Simulation summary

cuprite Cu2O, substitutional Ge impurity at the Cu site (Ge_{Cu}), dopant: Ge, 6.25% | mBEEF (remark: doubtful) | total magnetization of the cell 0.358 μB | maximum site-projected spin moment 0.062 μB
In3As2Sb (P-3m1, no. 164), neutral Sb self-interstitial (Sb_{i}), 24 atoms per supercell | PBEsol | maximum host-atom displacement 0.544 Å
GaAl3As2PBi (Cm) | PBEsol | transverse elastic wave velocity in the polycrystal 2.750 km/s | Debye characteristic temperature from elastic data 315.3 K
Ca2GaGeAs (P2_1/m, no. 11), (010)-oriented surface, thickness t = 8.3 Å | r²SCAN | E_vac − E_VBM 3.79 eV